1. β-Ga2O3, Ni_Ga center, q = +1 defects on Ga(oct) sites at 1E20/cm³, excl. free-carrier scattering, directional avg.: PBEsol (partly with r²SCAN force constants) + T-matrix and Boltzmann transport (remark: the same calculation in r2SCAN missed its lab check on dopants that give free carriers; the defect's scattering is probably a little low; the change in the bonds probably reaches beyond the atoms calculated; probably a little high, from the phonon mesh) relative lowering of the 300 K lattice thermal conductivity 6.7 %, 300 K thermal resistivity rise due to defects 4.2 m K/kW
2. In-Ga-O in the amorphous phase (In:Ga at. ratio 1:2), Ga atom (bonded to 5 O; 2.66 Å from the defect) at interstitial H (charge +1; as a hydroxyl; nearest metals Ga at 2.3 Å, Ga at 2.7 Å, In at 2.7 Å, Ga at 2.8 Å and Ga at 2.9 Å): HSE06 on r²SCAN geometries (remark: such values missed their lab check; a learned potential made the glass; includes a lasting rearrangement of the glass) ⁷¹Ga quadrupole coupling constant (C_Q) 26.4 MHz